Simulation summary

Crystal & Symmetry & System & Method & Remark & Result \\
\hline
interstitial hydrogen near the interface between Al$_{2}$O$_{3}$ and Ge(001) & - & 2.2 Å into the Ge from interface 2, the lower (001) face of Ge against Al2O3, bonded to 1 O at charge +1, bonded to 1 Ge at charge -1 & HSE06 & one site in one model & net spin moment (charge state 0) 1 μB; length of the H atom's shortest bond, to Ge (charge state 0) 1.731 Å; intrinsic atomic orbital (IAO) charge of the H atom (charge state 0) -0.05 e; largest Hirshfeld spin of one atom, on Ge (charge state 0) 0.23 μB \\
w-Al$_{0.67}$Sc$_{0.33}$N(0001) capacitor (Pt(111) electrodes, shorted, V = 0) & - & 8 cation planes thick, ordered alloy with zigzag chains of the rarer cation, fcc Pt strained to fit the film, abrupt single-domain model, polarized from bottom to top, with one N vacancy in the layer of cation plane 4 from the bottom, one per 55 Å², neutral cell, planes counted from the interface that the polarization points away from & r²SCAN+rVV10 & not checked against measurements & out-of-plane polar cation-anion offset in cation plane 7 0.54 Å; out-of-plane polar cation-anion offset in cation plane 8 0.60 Å \\
Ru substituting for Al at the coincidence interface of NiAl(110) with Si-terminated 3C-SiC(111) & - & Al replaced by a solute atom 0.7 Å from the interface, coverage one solute per 1.16 nm², 10 and 14 surface cells matched, relative rotation 10.9°, SiC strained 1.4% and -0.6% & r²SCAN & not checked against measurements; an idealized interface, with no sites tried inside the SiC & segregation energy from a substitutional site in bulk NiAl (negative if bound) -0.82 eV \\
ordered Hf$_{0.5}$Zr$_{0.5}$O$_{2}$ & Pc & antimony substituting for hafnium (Sb$_{\mathrm{Hf}}$), M$_{tot}$ = 1 μ_B at q = -2, M$_{tot}$ = 0 μ_B at q = -3, metastable state at q = -2 & DD-r²SCAN & one charge is never the lowest (negative U); the same atoms are lower as another defect; such values missed their lab check & relaxation energy (charge -2, from the geometry of charge -3) 0.97 eV; Huang Rhys factor (charge -2, from the geometry of charge -3) 44; effective phonon energy (charge -2, along the -2/-3 configuration coordinate) 17 meV; relaxation energy (charge -3, from the geometry of charge -2) 1.27 eV; Huang Rhys factor (charge -3, from the geometry of charge -2) 50; effective phonon energy (charge -3, along the -2/-3 configuration coordinate) 21 meV \\
gas-phase dissociative ionization e⁻ + Ti(NHtBu)(OMe)3 → Ti(NHtBu)(OMe)2⁺ + OCH3 + 2 e⁻ & - & - & ωB97M-V//ωB97X-D3(BJ) & not checked against measurements & thermochemical threshold energy at 0 K 10.27 eV \\
amorphous indium-gallium oxide (1:1 In:Ga) & - & O atom (neighbours Ga at 1.98 Å (which has 5 O), In at 2.03 Å (4 O), In at 2.16 Å (5 O); 2.78 Å from the defect) at an O vacancy (charge +2; the missing O was bonded to 1 In and 2 Ga; nearest metals In at 2.4 Å, Ga at 2.9 Å, In at 3.3 Å, Ga at 3.4 Å and Ga at 3.5 Å) & r²SCAN ΔSCF & not checked against measurements; a learned potential made the glass; includes a lasting rearrangement of the glass; without the cell's charged background, about 0.2 eV higher per unit of positive charge & core-level O 1s binding-energy shift (relative to its element's mean in the defect-free film) 0.03 eV \\
amorphous mixed oxide of indium, gallium and zinc in the atomic proportions 3:2:1 & - & O atom (neighbours Ga at 1.81 Å (which has 4 O), Zn at 2.00 Å (4 O), In at 2.08 Å (5 O); 2.46 Å from the defect) at an O vacancy (charge +2; the missing O was bonded to 1 In, 1 Ga and 1 Zn; nearest metals In at 2.2 Å, Ga at 2.5 Å, Zn at 2.7 Å, Zn at 2.7 Å and In at 3.5 Å) & r²SCAN & not checked against measurements; a learned potential made the glass; without the cell's charged background, about 0.2 eV higher per unit of positive charge; with the core hole its sign may differ & initial-state O 1s binding-energy shift (relative to its element's mean in the defect-free film) 0.38 eV; initial-state O 1s binding-energy shift (relative to the same atom without the defect) 0.38 eV \\
(Ga, V)-codoped t-ZrO$_{2}$ (P42/nmc) with dopants on 3.12% and 3.12% of cation sites, respectively & - & fully relaxed, single Zr$_{30}$GaVO$_{64}$ SQS & HSE06 on r²SCAN+rVV10 geometries & not checked against measurements & calculated band gap (counting any defect levels) 3.96 eV \\
interstitial boron near the interface between Si$_{4}$O$_{5}$N$_{2}$ and Si(001) & - & 0.5 Å into the amorphous Si4O5N2 from interface 2, bonded to 1 O + 2 Si at charge +1, bonded to 1 N + 1 O + 1 Si at charge -1 & HSE06 & one site in one model; its depth differs with its charge & net spin moment (charge state +1) 0.00 μB; length of the B atom's shortest bond, to O (charge state +1) 1.364 Å; intrinsic atomic orbital (IAO) charge of the B atom (charge state +1) -0.10 e \\
hydroxylated (001) face of monoclinic-phase HfO$_{2}$ bearing 7.6 bridging OH groups per square nanometer & - & Cl atom (bonded to Hf, and to Hf of the surface; accepting an H bond from O) of intact adsorbed HfCl4, adsorption density 0.95 nm⁻² & r²SCAN on r²SCAN+rVV10 geometries & partly dissociated, with a bond stretched by over 18% & Bader charge of Cl (ground state) -0.66 e; Bader charge of Cl (with the core hole, counting its charge) 0.03 e; adsorbate's gain of Bader electrons with the core hole (which overstates the charge transfer) 0.20 \\
bixbyite-phase In$_{2}$O$_{3}$(111) after hydroxylation, with 3.4 OH/nm² in bridging positions & - & C atom (in C9H21O3Ti; bonded to H, O and 2 C; one of 3 alike) of the adsorbed product of the step O-H* + Ti(OiPr)4 → O-Ti(OiPr)3* + iPrOH, adsorption density 0.56 nm⁻² & HSE06 ΔSCF on r²SCAN+rVV10 geometries & its lab check passed, but had no case like this; the product may have lower forms & core-level C 1s binding energy (from the vacuum level of the adsorbate-free surface, calibrated to one measured line) 290.91 eV \\
a-InGaZnO$_{4}$ with 6.9 surface OH sites per nm² & - & band of the O-H stretch of OH bonded to Ga and Hf (one mode per cell) at the reacting site after the step O-H* + HfCl4 → O-HfCl3* + HCl, supercell cross-section 1.2 nm² & PBEsol & one small patch, and a learned potential made the glass; the product may have lower forms & mean length of the stretching bonds 0.975 Å \\
non-crystalline Ga$_{2}$O$_{3}$ & - & O atom (bonded to 3 Ga; 2.86 Å from the defect) at an O vacancy (charge 0; the missing O was bonded to 3 Ga; nearest metals Ga at 1.4 Å, Ga at 1.5 Å, Ga at 2.8 Å, Ga at 3.2 Å and Ga at 3.3 Å) & r²SCAN & such values missed their lab check; a learned potential made the glass & quadrupole coupling C_Q of ¹⁷O 4.88 MHz; field-gradient asymmetry η 0.18 \\
yttrium aluminum garnet (YAG) & - & scandium substituting for yttrium (Sc$_{\mathrm{Y}}$) & DD-RSH-CAM & less sure for a partly filled d or f shell; the carriers may be the host's own; a charge may not be stable; the host's gap may be too wide & transition level above valence band (+2/0) 1.74 eV; transition level below conduction band (+2/0) 6.34 eV; transition level above valence band (0/-1) 7.28 eV; transition level below conduction band (0/-1) 0.80 eV \\
pristine Cu(111) & - & one impact of a neutral 25 eV Kr atom, impact along the surface normal, target point offset 0.1 Å from the highest Cu, lateral distances 0.10 Å to top Cu and 1.36 Å to subsurface Cu (2.1 Å deep), substrate temperature 0 K & r²SCAN molecular dynamics & one trajectory, not a mean & kinetic energy of the reflected Kr 0.55 eV; share of its energy that the reflected Kr keeps 2.2 %; exit angle of the reflected Kr (from the normal) 7 degrees; scattering angle of the reflected Kr (from its incident direction) 173 degrees \\
titanium nitride (TiN) & Fm$\bar{3}$m & ordered alloy with Si substituting for 1 of 8 Ti atoms, neutral Ti7SiN8 cell of symmetry Fm-3m, in tension along [100], other stresses relaxed & r²SCAN & - & shortest Ti-N distance (among the unstrained crystal's neighbours, at the highest stress) 2.06 Å; longest Ti-N distance (among the unstrained crystal's neighbours, at the highest stress) 2.61 Å; shortest Si-N distance (among the unstrained crystal's neighbours, at the highest stress) 1.91 Å; longest Si-N distance (among the unstrained crystal's neighbours, at the highest stress) 2.17 Å \\